Calculated properties

a-Ga-Zn-O (cation ratio Ga:Zn = 1:1), Zn atom (bonded to 4 O; to 3 O without the defect; 3.96 Å from the defect) at an O vacancy holding two H (charge +2; as one H on metal and a hydroxyl; the missing O was bonded to 2 Ga and 1 Zn; nearest metals Zn at 1.7 Å, Ga at 1.8 Å, Ga at 3.0 Å, Ga at 3.1 Å and Ga at 3.6 Å) | HSE06 on r²SCAN geometries (remark: such values missed their lab check; a learned potential made the glass; includes a lasting rearrangement of the glass) | C_Q (e²qQ/h) of ⁶⁷Zn: -30.2 MHz
β-silicon nitride in P63/m, Hf(Si)-C(Si) pair, charge -2, atom: Hf with 5 N at 2.02 to 2.29 Å, part of the defect | r²SCAN ΔSCF (remark: such values missed their lab check, which had only other elements; the frozen core may make Hf's shifts 10 to 20% too large) | Hf 4f core-level shift with respect to Hf_Si in the 0 charge state: -0.18 eV | initial-state Hf 4f binding-energy shift with respect to the Hf_Si defect with charge 0: -0.03 eV | final-state screening term in ΔEB(Hf 4f) relative to Hf_Si(q = 0): -0.15 eV
aqueous cleavage of the Si-O bond of Si-OH at a corner of the cage Si4O6, whose other corners bear H (a cluster model of SiO2) by HF, 3 additional explicit water molecules, 1 M etchant, associative mechanism | PBE0-D3(BJ)/SMD//B3LYP-D4 (remark: this method missed its lab check) | product-complex free energy at 25 °C, referenced to the free reactants: 33.1 kJ mol⁻¹
α-cristobalite SiO2(101) with 4.9 single silanols per nm², reaction O-SiH3* + glycol → O-SiH2(OCH2CH2OH)* + H2 (co-reactant's ligand exchange; following O-H* + SiH3(NiPr2) → O-SiH3* + HNiPr2; the grafted Si is bonded to one O of the surface), 1.63 nm² cell | HSE06-D3(BJ)//r²SCAN+rVV10 with a CCSD(T) cluster correction (remark: r2SCAN+rVV10 missed its lab check on barriers; a higher saddle may lie on the way) | barrier height ΔE‡ referenced to the adsorbed reactant state: 1.75 eV | saddle-point energy relative to the reactant asymptote: 0.76 eV | reverse barrier from the adsorbed products: 2.30 eV